Computed values

Crystal; Symmetry; Theory; Average electron effective mass [m_e]
NaAsSe2; R-3m; r2SCAN; 0.17
InSbS4; I-4; HLE17; 0.77
ZrGeSiN4; Imma; PBEsol; 0.36
BeCd4S5; I-4m2; PBEsol; 0.16
Ga4AlP2As3; R3m; r2SCAN; 0.12
PbGeSi2O8; Immm; r2SCAN; 0.28
In2Ga2AlAs4P; Cm; PBEsol; 0.04
FrLuO2; P63/mmc; r2SCAN+D3(BJ)-ATM; 0.39
TlAuI2; C2/m; SCAN+rVV10; 0.42
Y2Sc2GaN5; Immm; r2SCAN; 0.34
TlInBi2O8; C2/m; r2SCAN; 0.32
KLa2TaS4O2; P-1; HSE06; 0.71